| Crystal | Symmetry | Case | Functional | Remark | Result |
|---|---|---|---|---|---|
| Ge | Fd-3m | ordered alloy with Ti on 1 of 16 Ge sites, neutral Ge15Ti cell of symmetry F-43m, in tension along [111], other stresses relaxed | RPBE | - | true tensile stress (at 1% tensile strain) 0.93 GPa; true tensile stress (at 2.5% tensile strain) 2.34 GPa; true tensile stress (at 5% tensile strain) 4.30 GPa; true tensile stress (at 7.5% tensile strain) 6.10 GPa; true tensile stress (at 10% tensile strain) 7.50 GPa; true tensile stress (at 12.5% tensile strain) 8.71 GPa |
| bare (010) surface of NiSi (space group Pnma, b < a and b < c) | - | surface Ni atom (bonded to 4 Si, and to Cl of the adsorbate; 0.2 Å above the adsorbate-free surface's top heavy atom; one of 2 alike) beside intact adsorbed SOCl2, coverage 0.89 per nm² | PBEsol ΔSCF on r2SCAN+rVV10 geometries | its lab check passed, but had no case like this; the thin slab distorts; the surface is metastable, as it has a lower form; at best metastable, as a reacted form is lower | core-level Ni 2p3/2 binding-energy shift (relative to the substrate's own line) -0.78 eV |
| WI3 adsorbed on Si-terminated tetragonal WSi2(112) | - | - | RPBE//rev-vdW-DF2 | the same calculation in rev-vdW-DF2 missed its lab check on binding energies | harmonic free energy of adsorption at 10 Pa (200 °C) -2.92 eV; harmonic free energy of adsorption at 10 Pa (300 °C) -2.62 eV; harmonic free energy of adsorption at 10 Pa (400 °C) -2.33 eV |
| gas-phase ligand exchange between HfCl4 and SiH(CH3)3 to form HfHCl3 and SiCl(CH3)3 | - | - | transition-state theory with Eckart tunneling on r2SCAN-D4//ωB97X-D3(BJ) | not checked against measurements | log10 of the rate constant in cm³ molecule⁻¹ s⁻¹ (100 °C, high-pressure limit) -27.9; log10 of the rate constant in cm³ molecule⁻¹ s⁻¹ (200 °C, high-pressure limit) -25.1; log10 of the rate constant in cm³ molecule⁻¹ s⁻¹ (300 °C, high-pressure limit) -23.3; log10 of the rate constant in cm³ molecule⁻¹ s⁻¹ (400 °C, high-pressure limit) -22.0 |
| reaction B(CF3)Cl2(g) + e⁻ → BCl2(g) + CF3⁻(g) | - | - | ωB97M-V//ωB97X-D3(BJ) | not checked against measurements | thermochemical threshold energy at 0 K 2.58 eV |
| gas-phase reaction Hf(OSiMe3)4 → Hf(OSiMe3)3 + OSiMe3 | - | - | a collision-limit estimate on ωB97M(2)//PBE0-D3(BJ) | not checked against measurements | log10 of an upper bound on the high-pressure rate constant in s⁻¹ (200 °C) -43.4; log10 of an upper bound on the high-pressure rate constant in s⁻¹ (300 °C) -32.1; log10 of an upper bound on the high-pressure rate constant in s⁻¹ (400 °C) -24.2 |
| bare (100) face of TiN | - | reaction Mo(PhEt)2 → C16H19Mo* + H* (by C-H scission, on the surface's metal atoms; Mo(PhEt)2 = bis(ethylbenzene)molybdenum) at a full inhibitor layer of butylphosphonic acid (bound by BuPO3H2 → PC4H10O3* + ½ H2; 5.6 per nm²), less one molecule per cell,, 1.78 nm² cell, gas at 10 Pa | transition-state theory on optB88-vdW//r2SCAN+rVV10 | not checked against measurements; from a constrained structure, not a true saddle; its electronic state is in doubt; with estimated vibrations | Arrhenius activation energy of the reaction from the adsorbed state (250 °C) 3.17 eV; log10 of the rate constant of the reaction from the adsorbed state in s⁻¹ (250 °C) -17.7 |
| Σ5 (310)[001] symmetric tilt coincidence-site-lattice boundary in CsCl-type IrAl with Si occupying the Al site | - | one solute atom per 0.85 nm² | RPBE | not checked against measurements | segregation energy from a substitutional site in bulk IrAl (negative if bound) (most stable site) -0.72 eV |
| layered hexagonal (held flat) GaN with B on 16.7% of the cation sites | - | clamped to the wurtzite phase's (0001) plane at -3% biaxial strain, one quasi-random Ga40B8N48 cell | r2SCAN+rVV10 | - | mean Bader charge of Ga 1.66 e; mean Bader charge of B 2.29 e; mean Bader charge of N -1.76 e |
| TiSi(111) surface | Pnma, no. 62 | outer planes as cut: Ti/Si/Si/Ti at depths of 0.0/0.6/1.0/1.6 Å, axes: 6.5 × 3.6 × 5.0 Å | rev-vdW-DF2 | not checked against measurements | surface energy 2.45 J/m2 |
| MoSi2 | I4/mmm, no. 139 | unsupported 1.19-nm-thick nanosheet with (101) faces, made, 12 atomic layers, both faces Si-terminated and cut 0.99 Å above the next Mo layer, 300 K, current along [010] | PBEsol + non-self-consistent spin-orbit coupling on rescaled r2SCAN geometries | not checked against measurements | ballistic conductance per width 7.52 G₀/nm; ballistic conductance per cross-sectional area 0.493 ×10¹⁵ S/m²; ratio to the bulk's ballistic conductance per area 4.21; ratio to the bulk's conductivity (at the same constant relaxation time) 2.62 |
| the gas-phase abstraction Ru(cymene)(tmm) + H → Ru(cyclo[C(CH(CH3)2)CHCHC(CH2)CHCH])(tmm) + H2 | - | cymene: p-cymene, tmm: trimethylenemethane | transition-state theory with Eckart tunneling on PBE0-D3(BJ)//ωB97X-D3(BJ) | not checked against measurements | log10 of the rate constant in cm³ molecule⁻¹ s⁻¹ (100 °C, high-pressure limit) -12.6; log10 of the rate constant in cm³ molecule⁻¹ s⁻¹ (200 °C, high-pressure limit) -12.3; log10 of the rate constant in cm³ molecule⁻¹ s⁻¹ (300 °C, high-pressure limit) -12.1; log10 of the rate constant in cm³ molecule⁻¹ s⁻¹ (400 °C, high-pressure limit) -11.9 |
| LiNbO3 | R3c, no. 161 | LiNbO3-type structure, in compression along [2-1-10], other stresses relaxed | r²SCAN | - | transverse strain (perpendicular to the load and to [01-10], at 0.8% compressive strain) 0.2 %; transverse strain (perpendicular to the load and to [01-10], at 2% compressive strain) 0.5 %; transverse strain (perpendicular to the load and to [01-10], at 4% compressive strain) 1.0 %; transverse strain (perpendicular to the load and to [01-10], at 6% compressive strain) 1.5 %; transverse strain (perpendicular to the load and to [01-10], at 8% compressive strain) 2.1 %; transverse strain (perpendicular to the load and to [01-10], at 10% compressive strain) 2.6 % |
| the aqueous oxidation of the In-Sb bond of InCl2(H2O)-SbH2 (a cluster model of InSb) by H2O2 | - | 3 further explicit waters, etchant at 1 mol/L, multistep oxidation | r2SCAN-D4/SMD//B3LYP-D4 | this method missed its lab check; includes the metal's uptake of water; the metal may hold too few waters | Gibbs energy of the reactant complex relative to the separated reactants (25 °C) 5.1 kJ/mol; Gibbs energy of the first transition state relative to the separated reactants (Sb-O forms, O-O breaks and 3 H transfers, 25 °C) 59.0 kJ/mol; Gibbs energy of the first intermediate relative to the separated reactants (with the bond whole and no new group other than water on the metal after the oxidant has split, 25 °C) -217.3 kJ/mol; Gibbs energy of the second transition state relative to the separated reactants (2 H transfers, 25 °C) -222.2 kJ/mol; Gibbs energy of the second intermediate relative to the separated reactants (with the bond whole and no new group other than water on the metal after the oxidant has split, 25 °C) -250.9 kJ/mol; Gibbs energy of the product complex relative to the separated reactants (25 °C) -283.9 kJ/mol |
| (10-13)/(10-13) symmetric tilt interface with common [1-210] axis between two grains of hcp Ru | - | - | RPBE | not checked against measurements | work of separation 4.96 J/m² |
| the aqueous half-reaction [Mn(NH3)(H2O)5]³⁺ + H2O + e⁻ ⇌ [Mn(NH3)(H2O)6]²⁺ | - | - | LC-ωPBE-D3(BJ)/SMD//B3LYP-D4 with no outer waters and a literature proton hydration energy | the same calculation in ωB97M-V/SMD missed its lab check; the method's mean absolute error on like measurements is 0.44 V | standard reduction potential vs SHE 1.71 V |